Computed values

We ran DFT-LDA on Al_Si in yttrium rhodium silicide (YRh4Si2) in P42/mnm, no. 136 (1 in every 8 substituted) (remark: doubtful: it includes the strain energy of another functional's geometry) and found that its substitution energy is 0.8 eV.

When Mg_Ti in Ti-Pt compound TiPt7 in C2/m, no. 12 (1 in every 4 substituted) is calculated with r2SCAN meta-GGA, the substitution energy is 1.1 eV.

We ran HSE06 hybrid DFT on Ag_Ir in Ti-Ir-Au compound TiIrAu in C2/m, no. 12 (1 in every 12 substituted) and found that its substitution energy is 1.0 eV.

When Pb_Tl in calcium thallium oxide (CaTl2O4) in Cmcm, no. 63 (1 in every 12 substituted) is calculated with SevenNet-l3i5 (machine-learned potential), the substitution energy is -0.7 eV.

When Co_Bi in rhombohedral dibismuth triselenide (1 in every 14 substituted) is calculated with HSE06 hybrid DFT (remark: doubtful: it includes the strain energy of another functional's geometry), the substitution energy is 1.2 eV.

When Ti_V in hafnium vanadium sulfide (HfVS4) in P-3m1, no. 164 (1 in every 6 substituted) is calculated with HSE06+D3(BJ), the substitution energy is -1.6 eV.

When Y_Sr in strontium platinum palladium arsenide (SrPtPd2As) in C2/m, no. 12 (1 in every 6 substituted) is calculated with DFT (PBEsol), the substitution energy is -0.7 eV.

When Ge_Al (5-fold site) in Ca-Pt-Al compound CaPt4Al6 in P-6m2, no. 187 (1 in every 18 substituted) is calculated with optB88-vdW (remark: doubtful: it includes the strain energy of another functional's geometry), the substitution energy is 1.2 eV.

We ran DFT (PBEsol) on Ni_Mo in scheelite-type barium molybdate(VI) in I41/a, no. 88 (1 in every 4 substituted) and found that its substitution energy is 10.0 eV.

We ran PET-OMat-S (machine-learned potential) on As substituting for Te in Nb2Se3Te in P-6m2 (1 in 6) (remark: doubtful: it includes the strain energy of another functional's geometry) and found that its substitution energy is 0.7 eV.

We ran HSE06 hybrid DFT on Pt substituting for Sn in Sn6SiO8 in I-4m2 (1 in 12) and found that its substitution energy is 3.7 eV.

We ran r2SCAN meta-GGA on Zn substituting for Ge in W3Mo2Ge2Si8 in C2/m (1 in 6) and found that its substitution energy is 0.3 eV.

When Sc_Lu in lutetium platinum silicide (LuPt2Si2) in P4/nmm, no. 129 (1 in every 8 substituted) is calculated with N12 (remark: doubtful: it includes the strain energy of another functional's geometry), the substitution energy is 0.5 eV.

We ran DFT (PBEsol) on Pb_Ag in Pt-Ag-Cu-Al compound PtAgCu5Al in R3m, no. 160 (1 in every 4 substituted) and found that its substitution energy is 0.6 eV.

When Mg substituting for Li in KLi2LuSb2 in P-3m1 (1 in 18) is calculated with r²SCAN+D3(BJ)-ATM+SOC, the substitution energy is 1.3 eV.

When Ca_Nb in niobium aluminum carbide (Nb3Al2C) in P4132, no. 213 (1 in every 12 substituted) is calculated with HSE06 hybrid DFT (remark: doubtful: it includes the strain energy of another functional's geometry), the substitution energy is 3.2 eV.

We ran r2SCAN meta-GGA on Br_O (next to 1 Sn) in K2NiF4-type dibarium stannate (1 in every 20 substituted) and found that its substitution energy is 3.8 eV.

When Te substituting for P (site 6 of 6) in InGa2P3 in Pm (1 in 12) is calculated with r²SCAN+D4+SOC (remark: doubtful), the substitution energy is 1.5 eV.

We ran HSE06 hybrid DFT on C_N in LaHfNO2 in I212121, no. 24 (1 in every 6 substituted) (remark: doubtful: it includes the strain energy of another functional's geometry) and found that its substitution energy is 4.5 eV.

When Ge_P (site 4 of 5) in In5GaP5As in P3m1, no. 156 (1 in every 20 substituted) is calculated with DFT-LDA (remark: doubtful: it includes the strain energy of another functional's geometry), the substitution energy is 1.2 eV.

We ran PET-OMat-S (machine-learned potential) on In_Zn in Mg-Ni-Zn compound MgNi4Zn in F-43m, no. 216 (1 in every 4 substituted) and found that its substitution energy is -0.2 eV.

We ran PET-OMat-S (machine-learned potential) on Mn_Fe (6-fold site) in La-Fe compound La2Fe3 in P-3m1, no. 164 (1 in every 18 substituted) (remark: doubtful: it relaxed to a cell whose proportions differ from the given one's by over 8%) and found that its substitution energy is 0.1 eV.

When Zn_Cd in wurtzite-stannite copper cadmium tin sulphide (1 in every 4 substituted) is calculated with HSE06 hybrid DFT, the substitution energy is -0.3 eV.

When S substituting for O (site 1 of 3) in Ba2Hf3O8 in C2/m (1 in 16) is calculated with HSE06 hybrid DFT, the substitution energy is 2.8 eV.

We ran MACE-MPA-0+D3(BJ) (machine-learned potential) on As_S (site 2 of 3) in Cu2ZnSnS3Se in P1, no. 1 (1 in every 12 substituted) and found that its substitution energy is 1.2 eV.

We ran r2SCAN meta-GGA on Pt_Co (next to 6 Sc and 3 Zn) in Sc-Co-Zn compound ScCoZn in P31m, no. 157 (1 in every 9 substituted) and found that its substitution energy is -2.4 eV.

When Si substituting for B (next to 3 As and 1 P) in B4NP2As in Cm (1 in 16) is calculated with r2SCAN meta-GGA, the substitution energy is 3.1 eV.

When Cu_Pt (next to 1 Mg and 11 Pt) in Mg-Pt compound MgPt8 in I4/mmm, no. 139 (1 in every 24 substituted) is calculated with r²SCAN+rVV10 (remark: doubtful: it includes the strain energy of another functional's geometry), the substitution energy is 0.1 eV.

We ran BEEF-vdW on Au_Zn in Ca-Zn-Al compound CaZnAl in C2/m, no. 12 (1 in every 12 substituted) (remark: doubtful: it includes the strain energy of another functional's geometry) and found that its substitution energy is -0.9 eV.

When Co substituting for Ni (next to 1 Pt and 7 Si) in PtNi3Si5 in P3m1 (1 in 12) is calculated with PET-OMat-S (machine-learned potential), the substitution energy is -0.1 eV.

When As_Sb in SrCdSbBr in R-3m, no. 166 (1 in every 8 substituted) is calculated with PET-OMat-S+D3(BJ) (machine-learned potential), the substitution energy is -0.2 eV.

When C_S in lanthanum bismuth sulfide (La3Bi2S) in P-3m1, no. 164 (1 in every 4 substituted) is calculated with r2SCAN meta-GGA, the substitution energy is 5.0 eV.